DFT results

## alpha-GeTe (R3m), Si on Ge's site
r²SCAN+rVV10 results
net atomic charge of Si from Bader analysis, defect charge state 0: 0.42 e

## GaN, Si-on-Ga substitution
DFT-r2SCAN results
net atomic charge of Si from Bader analysis, defect charge state +1: 3.15 e

## bare AlN(10-10), neutral Si atom on Al's site, 1.23 nm² slab cell
r²SCAN+rVV10 results
Bader charge of the Si atom (in the top atomic layer): 2.32 e
Bader charge of the Si atom (in the second atomic layer): 3.17 e
Bader charge of the Si atom (in the third atomic layer): 3.15 e
Bader charge of the Si atom (in the fourth atomic layer): 3.15 e
Bader charge of the Si atom (in the sixth atomic layer): 3.15 e

## ZrO2 (Pca21), interstitial Si
DFT-r2SCAN results
net atomic charge of Si from Bader analysis, defect charge state +4: 3.32 e
net atomic charge of Si from Bader analysis, defect charge state +2: 2.26 e
net atomic charge of Si from Bader analysis, defect charge state 0: 1.04 e

## 1T-HfS2, Si-on-Hf substitution
r²SCAN+rVV10 results
net atomic charge of Si from Bader analysis, defect charge state +2: 2.69 e
net atomic charge of Si from Bader analysis, defect charge state 0: 2.43 e
net atomic charge of Si from Bader analysis, defect charge state -1: 2.11 e
net atomic charge of Si from Bader analysis, defect charge state -2: 1.90 e

## amorphous SiO2 at a free-OH density of 1.4 nm⁻², top Si atom (originally bonded to 4 O) carrying 1 HCOO (the surface has 1 H on its O atoms), lateral cell area of 1.45 nm²
r²SCAN+rVV10 results
remark: one patch of a glass that a learned potential made; the site is in a strained three-membered ring; the surface is metastable, as it has a lower form
Bader charge on Si: 3.34 e
total Bader charge of the ligands: -0.84 e
outward movement of the Si atom: -0.30 Å
minimum Si-surface bond length: 1.61 Å
Nb(Si–surface), remaining: 2

## 2H-MoSe2, Si-on-Se substitution
r²SCAN+rVV10 results
net atomic charge of Si from Bader analysis, defect charge state 0: 0.21 e
net atomic charge of Si from Bader analysis, defect charge state -1: 0.05 e

## GaInZnO4 (R3m, No. 160), Si-on-O substitution, substitutional site 3a, first coordination shell 1 × Zn and 3 × In, average site-to-neighbour distance 2.13 Å
DFT-r2SCAN results
net atomic charge of Si from Bader analysis, defect charge state +6: 3.30 e
net atomic charge of Si from Bader analysis, defect charge state +4: 3.27 e

## C-type Dy2O3, Si-on-Dy substitution, Wyckoff 24d, CN = 6 (O), d_avg = 2.28 Å
DFT-r2SCAN results
remark: this charge state isn't settled
net atomic charge of Si from Bader analysis, defect charge state +1: 3.27 e
net atomic charge of Si from Bader analysis, defect charge state -2: 1.09 e

## ceria (CeO2) (Fm-3m, No. 225), Si-on-O substitution
DFT-r2SCAN results
net atomic charge of Si from Bader analysis, defect charge state +6: 3.30 e

## CuAu-ordered AlGaAs2 (P-4m2, No. 115), Si at an interstitial site, alloy with an ordered atomic arrangement
DFT-r2SCAN results
net atomic charge of Si from Bader analysis, defect charge state +2: 0.28 e
net atomic charge of Si from Bader analysis, defect charge state 0: 0.37 e

## ZrHfO4 (Cmmm, No. 65), Si at an interstitial site
DFT-r2SCAN results
net atomic charge of Si from Bader analysis, defect charge state +4: 3.29 e
net atomic charge of Si from Bader analysis, defect charge state +2: 2.10 e
net atomic charge of Si from Bader analysis, defect charge state -2: -0.14 e
net atomic charge of Si from Bader analysis, defect charge state -4: -1.37 e

## ferroelectric LiTaO3 (R3c), Si on Li's site
DFT-r2SCAN results
net atomic charge of Si from Bader analysis, defect charge state +3: 3.31 e

## AlN, Si at an interstitial site
DFT-r2SCAN results
net atomic charge of Si from Bader analysis, defect charge state +2: 1.50 e
net atomic charge of Si from Bader analysis, defect charge state -1: -0.62 e
net atomic charge of Si from Bader analysis, defect charge state -2: -1.28 e

## baddeleyite-type HfO2, Si-on-O substitution, substitutional on Wyckoff letter e (multiplicity 4), CN(Hf) = 3, CN(O) = 1, overall mean neighbour distance 2.19 Å
DFT-r2SCAN results
net atomic charge of Si from Bader analysis, defect charge state +6: 3.29 e
net atomic charge of Si from Bader analysis, defect charge state +4: 1.93 e
net atomic charge of Si from Bader analysis, defect charge state +2: 0.74 e
net atomic charge of Si from Bader analysis, defect charge state 0: -0.32 e
net atomic charge of Si from Bader analysis, defect charge state -2: -1.41 e
net atomic charge of Si from Bader analysis, defect charge state -3: -1.48 e

## wurtzite CdSe (P6_3mc, No. 186), Si at an interstitial site
r²SCAN+rVV10 results
net atomic charge of Si from Bader analysis, defect charge state +2: 0.77 e
net atomic charge of Si from Bader analysis, defect charge state 0: 0.42 e

## Al7InN8 (Cm, No. 8), Si at an interstitial site, alloy with an ordered atomic arrangement
DFT-r2SCAN results
net atomic charge of Si from Bader analysis, defect charge state +2: 1.59 e
net atomic charge of Si from Bader analysis, defect charge state -1: -0.57 e
net atomic charge of Si from Bader analysis, defect charge state -2: -1.14 e

## GaAs, Si-on-As substitution
DFT-r2SCAN results
net atomic charge of Si from Bader analysis, defect charge state -1: -0.20 e

## clean InN(11-20), reaction Si (adatom) + In (top layer) → Si (top layer) + In (adatom) (incorporation of an adatom), 1.40 nm² cell
r²SCAN+rVV10 results
remark: includes a rearrangement of the surface
Bader charge of the Si atom (in the top layer): 2.97 e

## rutile MgF2, Si at an interstitial site
DFT-r2SCAN results
net atomic charge of Si from Bader analysis, defect charge state +4: 3.43 e
net atomic charge of Si from Bader analysis, defect charge state +1: 1.06 e
net atomic charge of Si from Bader analysis, defect charge state 0: 0.25 e
net atomic charge of Si from Bader analysis, defect charge state -1: -0.52 e
net atomic charge of Si from Bader analysis, defect charge state -2: -1.32 e
net atomic charge of Si from Bader analysis, defect charge state -3: -2.05 e

## cristobalite-like GeSe2 (I-42d, No. 122), Si-on-Ge substitution
r²SCAN+rVV10 results
remark: this charge state isn't settled
net atomic charge of Si from Bader analysis, defect charge state -2: 2.22 e

## pristine GaN(10-10) surface with −3.0% strain applied in the surface plane, neutral Si atom on Ga's site, 1.24 nm² slab cell
r²SCAN+rVV10 results
remark: includes a rearrangement of the surface; the reference has a trapped carrier, so it depends on that one's depth
Bader charge of the Si atom (in the sixth atomic layer): 3.16 e

## tungstenite (WS2) (P6_3/mmc, No. 194), Si at an interstitial site
r²SCAN+rVV10 results
remark: this charge state isn't settled
net atomic charge of Si from Bader analysis, defect charge state +2: 1.43 e
net atomic charge of Si from Bader analysis, defect charge state +1: 1.31 e
net atomic charge of Si from Bader analysis, defect charge state -2: 1.50 e

## α-quartz GeO2 (P3_121, No. 152), Si-on-Ge substitution
DFT-r2SCAN results
net atomic charge of Si from Bader analysis, defect charge state 0: 3.34 e